First-principles data

(1 0 0) Au7Pd5 surface [No. 12], 12.8 Å film by EAM (force field) → surface energy σ 1.28 J/m2